| Crystal | Symmetry | Method | Result |
|---|---|---|---|
| ScZr2In | P4/mmm | r2SCAN meta-GGA | total magnetic moment per atom 0.00 μB per atom |
| SrNb2O4 | Pbcm | HSE06 with spin-orbit coupling where it matters, averaged at 300 K, over all directions | direction-averaged hole mass from HSE06 0.66 m_e |